When Na3Li4Zn3Cl13 in P6_3 is calculated with r²SCAN, the magnetic moment is 0.00 μB/atom. When ZrAl4C4 in P-3m1 is calculated with r2SCAN+rVV10, the magnetic moment is 0.00 μB/atom.